Task: estimate the r2SCAN+rVV10 result for the ε-gallium monoselenide(101̄3) surface (remark: may be polar).
Answer: surface energy σ 0.80 J m-2

Q: What does r²SCAN give for the (112) surface of Co5SiB2 [I4/mcm]?
A: The surface energy σ is 2.36 J m-2.

Q: What does r2SCAN+U give for NiCaO₂ [Fd3̄m]?
A: The compression modulus is 155 GPa.

Q: What does r2SCAN+rVV10 give for Cs3SmSb2 [Ibam]?
A: The formation energy per atom is -0.82 eV/atom.

Task: estimate the r²SCAN result for RuIn₂BaO₆ [R3] (remark: the magnetic order is undecided).
Answer: largest atomic magnetic moment 1.28 Bohr magnetons, μ_0M 0.06 T, absolute DOS spin polarization at E_F 21 % and energy of the lowest non-ferromagnetic order relative to the ferromagnetic state -13 meV per magnetic atom

Q: What does r2SCAN+U give for Co₂IBr₃ [P222₁]?
A: The largest atomic magnetic moment is 2.60 Bohr magnetons, the μ_0M is 0.00 T and the energy of the lowest non-ferromagnetic order relative to the ferromagnetic state is -25 meV per magnetic atom.

Q: What does r2SCAN+rVV10 give for the Mn₂Nb(102) surface [I4/mmm]?
A: The E_vac − E_F is 4.26 eV.

Q: What does r²SCAN give for AlCo₄Fe₂Ge [P4/mmm]?
A: The largest atomic magnetic moment is 3.04 Bohr magnetons, the μ_0M is 1.40 T, the absolute DOS spin polarization at E_F is 100 % and the energy of the lowest non-ferromagnetic order relative to the ferromagnetic state is 307 meV per magnetic atom.